Computed values

SiO2(101) (α-cristobalite, 4.9 single silanols/nm²), reaction O-SiH2Me* + H2O → O-SiHMe(OH)* + H2 (co-reactant's ligand exchange; following O-H* + SiH3Me → O-SiH2Me* + H2; the grafted Si is bonded to one O of the surface), in-plane supercell area of 1.63 nm² by HSE06-D3(BJ)//r2SCAN+rVV10 with a ωB97M-V cluster correction (remark: r2SCAN+rVV10 missed its lab check on barriers) => ΔE‡ relative to the adsorbed reactants 1.52 eV, saddle-point energy relative to the reactant asymptote 0.86 eV, backward activation energy from the adsorbed product complex 2.31 eV